(001)-oriented tetragonal BaTiO<sub>3</sub> film (P4mm) sandwiched between shorted oxygen-terminated RuO<sub>2</sub>(110) electrodes, 11 cation planes thick, ending in BaO, rutile RuO2 strained to fit the film, single domain, polarity named as it started, at the interface that the polarization points toward / r2SCAN+rVV10 (remark: not checked against measurements; the film didn't stay uniform, so its phase and any polarization are only the starting ones; an interface reacted) / distance between the film's outermost cation plane and the first electrode plane 1.99 angstrom / intralayer buckling of the electrode's 1st layer 0.18 angstrom / total Bader charge in the interface-side half of the electrode slab -1.76 e/nm² / average net Bader charge of the outermost O in the film -1.18 e / maximum protrusion of film oxygen beyond the film's outermost cations 1.08 angstrom
a shorted capacitor of wurtzite Al0.67Sc0.33N (0001) between Mo(110) electrodes, 8 cation planes thick, ordered alloy with zigzag chains of the rarer cation, bcc Mo strained to fit the film, abrupt single-domain model, with 1/3 H added for each outermost cation at its top interface, polarized toward the top interface, at the interface that the polarization points toward / r2SCAN+rVV10 (remark: not checked against measurements) / distance between the film's outermost cation plane and the first electrode plane 2.68 angstrom / intralayer buckling of the electrode's 1st layer 0.29 angstrom / total Bader charge in the interface-side half of the electrode slab -1.30 e/nm² / average net Bader charge of the outermost H in the film -0.53 e / average net Bader charge of the outermost N in the film -2.21 e / maximum protrusion of film hydrogen beyond the film's outermost cations 1.72 angstrom
shorted metal-ferroelectric-metal structure of Pca2_1 Hf<sub>0.5</sub>Zr<sub>0.5</sub>O<sub>2</sub>(001) with Mo(110) as top and bottom electrodes, 8 cation planes thick, ordered alloy, bcc Mo strained to fit the film, abrupt single-domain model, polarization counted from cubic fluorite, with Sr in place of all the outermost cations and 1 O removed for each outermost cation at its top interface, polarized away from the top interface, at the interface that the polarization points away from / r2SCAN+rVV10 (remark: not checked against measurements; the film reconstructed here) / distance between the film's outermost cation plane and the first electrode plane 3.23 angstrom / intralayer buckling of the electrode's 1st layer 0.17 angstrom / total Bader charge in the interface-side half of the electrode slab 1.07 e/nm²